Simulation summary

Crystal & Space group & Theory & Result \\
\hline
Ti4V2In5 & P2/m & DFT-r2SCAN & maximum ρλ over the transport axes 84.9 ×10⁻¹⁶ Ω m² \\
BiPoO4 & Cc & DFT-r2SCAN & average QTAIM atomic volume of Bi 18.1 Å^3; average QTAIM atomic volume of Po 15.0 Å^3; average QTAIM atomic volume of O 14.0 Å^3 \\
Ta2Co2In & P4/mbm & DFT-r2SCAN & magnetic moment 0.00 μB/atom \\
PbNb$_{3}$S$_{6}$ & #193 & DFT-r2SCAN & real part of the dielectric function at 633 nm 13; absorptive part ε$_{2}$ of the complex permittivity for 633 nm light 8.4 \\
Cs4P2Se9 & C2/c & r²SCAN+rVV10 & average volume per atom 34.6 Å³ per atom \\
BaY$_{2}$O$_{4}$ & #63 & DFT-HSE06 & calculated direct band gap 4.44 eV; calculated band gap with SOC 4.40 eV \\
Y$_{3}$Ag$_{4}$MnS$_{8}$ & #12 & DFT-r2SCAN & principal EFG component V$_{zz}$ at the Mn site 5.55 ×10²¹ V/m²; η$_{Q}$(Mn) 0.09; magnitude of C$_{Q}$(Mn) 44.3 MHz; highest-frequency Mn NQR line 13.3 MHz \\
RuIr$_{2}$ & #71 & DFT-r2SCAN & ε$_{2}$^inter(0.5 eV) 99; ε$_{2}$^inter(0.75 eV) 54; ε$_{2}$^inter(1 eV) 52; ε$_{2}$^inter(1.25 eV) 46; ε$_{2}$^inter(1.5 eV) 45; ε$_{2}$^inter(2 eV) 41 \\
Cs$_{2}$LiCu$_{2}$Br$_{6}$ & #12 & r²SCAN+U+rVV10 & principal EFG component V$_{zz}$ at the Cs site 1.75 ×10²¹ V/m²; η$_{Q}$(Cs) 0.77; magnitude of C$_{Q}$(Cs) 0.145 MHz; highest-frequency Cs NQR line 0.029 MHz; principal EFG component V$_{zz}$ at the Li site 0.063 ×10²¹ V/m²; η$_{Q}$(Li) 0.33 \\
BiCrHfO$_{6}$ & #102 & r²SCAN+U & K$_{0}$ 195 GPa \\
KAgHgCl4 & P21/m & r²SCAN+rVV10 & average QTAIM atomic volume of K 21.4 Å^3; average QTAIM atomic volume of Ag 20.9 Å^3; average QTAIM atomic volume of Hg 21.2 Å^3; average QTAIM atomic volume of Cl 30.1 Å^3 \\
CrSeCl & #156 & r²SCAN+rVV10 & average volume per atom 21.4 Å³ per atom \\